{"formula": "HgPbF6", "sg": "R-3, #148", "xc": "DD-r2SCANH", "calculated Eg (direct) [eV]": 4.931}
{"formula": "Al2NP", "sg": "P3m1, #156", "xc": "r²SCAN", "volume [Å³/atom]": 14.9}
{"formula": "V5Ni", "sg": "Cmmm, #65", "xc": "r²SCAN", "near-Fermi-level density of states (DOS, window half-width ≈ 0.2 eV) [states/eV per atom]": 1.084}
{"formula": "BaSrNi2Si2", "sg": "P4mm, #99", "xc": "HSE06", "lowest Γ-point phonon frequency excluding acoustic modes (imaginary reported as negative) [cm-1]": 68.64}
{"formula": "BaMn2P2O", "sg": "P4/mmm, #123", "xc": "HSE06", "maximum local spin moment [μ_B]": 3.966}
{"formula": "TiMnCoSn", "sg": "F-43m, #216", "xc": "r2SCAN-L", "volume [Å³/atom]": 13.8}
{"formula": "ZnTl2SiP4", "sg": "I-42m, #121", "xc": "MACE-MPA-0+D3(BJ) (machine-learned potential)", "volume [Å³/atom]": 22.6}
{"formula": "RuIr5", "sg": "Cmmm, #65", "xc": "HSE06", "E_f [eV atom⁻¹]": -0.03}